* ordered WS0.75Se1.25 in P3m1, +2% equibiaxial strain in (0001): GFN1-xTB (tight binding) effective mass of electrons 0.63 m_e
* GaAl2PAs2 in I-4m2, at 2 GPa: r²SCAN unit-cell parameter a 3.936 Å, cell parameter along the c axis 16.66 Å, mass per unit volume 3.918 g/cm³, mean distance to the closest neighbouring atom 2.400 Å, ⟨d⟩ from the Ga site to its 4 NNs 2.426 Å